Calculated properties

TiTa5Ru6 (space group P2/m), -3% biaxial strain in the (010) plane, other dimensions held by MACE-MPA-0 (machine-learned potential) -> strain energy 51.98 meV atom⁻¹, average of the two in-plane principal stresses (tension taken as positive) -18.94 GPa
Al2PSb (space group P3m1), -1.5% uniaxial strain along [11-20] by PET-OMAD-S+D3(BJ) (machine-learned potential) -> strain energy 1.354 meV atom⁻¹, applied uniaxial stress (σ > 0 for tension) -1.197 GPa